| crystal | symmetry | method | result |
|---|---|---|---|
| Cd₂Ho | No. 191 | r2SCAN meta-GGA | wavelength of the dip in reflectivity 490 nm; R_min at the reflectivity dip 41 % |
| Ga₂Rh₃V | No. 123 | r2SCAN meta-GGA | ρλ product along the least favorable axis 20.6 ×10⁻¹⁶ Ω m² |
| Au4SnGe | P-1 | r2SCAN meta-GGA | heat of formation 0.06 eV atom⁻¹ |
| SnCuCe₃S₇ | No. 173 | r2SCAN meta-GGA | in-plane (ab) electron effective mass 27 m_e; conduction-band effective mass along c 6.1 m_e |